First-principles data

SCAN gives Ni2SbY [P63/mmc] a D(E) averaged from about 0.4 eV below to about 0.4 eV above EF of 0.603 states/eV per atom.
r2SCAN+D4 predicts that Mg3S2Te2Zn [Pmm2] (remark: doubtful) has a harmonic average of the effective mass of holes over crystal directions of 0.636 m_e.
DFT-r2SCAN gives Ge3MoSiW [Cm] ((2+2) SL) an incompressibility of 193 GPa.
DFT-HSE06 gives CoGeZr [Pnma] a heat of formation of -0.58 eV/atom.